Computed values

Task: estimate the GFN1-xTB (tight binding) result for Ge₂Si₃ (C2/m) (remark: doubtful: the gap is so narrow that the bands may be inverted).
Answer: harmonic mean of the directional hole effective masses 0.197 m₀

Task: estimate the PBE+D3(BJ) result for TaW₃S₄Se₄ (P3m1).
Answer: enthalpy of formation -0.80 eV per atom